Simulation summary

According to PBEsol ΔSCF on r2SCAN+rVV10 geometries, a surface Co atom (bonded to 9 Co, and to Br of the adsorbate; level with the adsorbate-free surface's top heavy atom; one of 8 alike) beside reacted SiBr4 (split into BrSi (on Co) and 3 × Br (on Co)) on adsorbate-free Co (0001) facet (adsorption density 1.19 nm⁻²) (remark: its lab check passed, but had no case like this; its calibration, in a metal, may not carry over; other products may be lower; about the mean of a spin-split line) has a core-level Co 2p3/2 binding energy (from the Fermi level, calibrated to one measured line) of 778.16 eV. According to r2SCAN ΔSCF on r2SCAN+rVV10 geometries, a surface Co atom (bonded to 7 Si, and to C of the adsorbate; 0.5 Å below the adsorbate-free surface's top heavy atom) beside intact adsorbed Co2(CO)8 on bare CoSi2(111), ending in a Si-Co-Si trilayer (coverage 0.91 per nm²) (remark: its lab check passed, but had no case like this; its calibration, in a metal, may not carry over; at best metastable, as a reacted form is lower) has a core-level Co 2p3/2 binding energy (from the Fermi level, calibrated to one measured line) of 778.85 eV.